adsorbate-free Ru (0001) facet, Hf atom (bonded to H, 6 C and 2 Cl, and to 3 Ru of the surface) of intact adsorbed HfCp2Cl2, 0.99 nm⁻² coverage | r2SCAN on r2SCAN+rVV10 geometries (remark: partly dissociated, with a bond stretched by over 18%) | Bader charge of Hf (ground state): 1.93 e | Bader charge of Hf (with the core hole, counting its charge): 1.61 e | adsorbate's gain of Bader electrons with the core hole (which overstates the charge transfer): 1.11
clean m-HfO₂(001), surface Hf atom (bonded to 5 O, and to O of the adsorbate; 0.9 Å below the adsorbate-free surface's top heavy atom) beside intact adsorbed hexafluoroacetylacetone (enol), 0.95 nm⁻² coverage | r2SCAN on r2SCAN+rVV10 geometries (remark: the surface is metastable, as it has a lower form; at best metastable, as a reacted form is lower; a bond of the surface opens) | Bader charge of Hf (ground state): 2.65 e | Bader charge of Hf (with the core hole, counting its charge): 2.78 e
TaC–monoclinic HfO₂–TaC junction with all three layers (001)-oriented, Hf atom (bonded to 4 O at 2.02 to 2.18 Å and 1 C at 2.34 Å; 1.8 Å from the defect's centre; 2.4 Å into the monoclinic HfO2(001) from the electrode's outer plane) at an O vacancy (2.1 Å into the monoclinic HfO2(001) from the electrode's outer plane) in a stack | r2SCAN (remark: one small model of the interface; the stack has a lower, rebuilt form; atoms move off their sites) | Bader charge of Hf (ground state): 2.21 e | gain of electrons on the atom with a core hole (in the bands within about 1 eV of the Fermi level): 0.47
clean CoSi₂(111) surface with Si–Co–Si trilayer termination, Hf atom (bonded to 3 N and C, and to 3 Co and Si of the surface) of intact adsorbed HfCp(NMe2)3, 0.91 nm⁻² coverage | r2SCAN on r2SCAN+rVV10 geometries (remark: partly dissociated, with a bond stretched by over 18%) | Bader charge of Hf (ground state): 2.09 e | Bader charge of Hf (with the core hole, counting its charge): 1.75 e | adsorbate's gain of Bader electrons with the core hole (which overstates the charge transfer): 1.12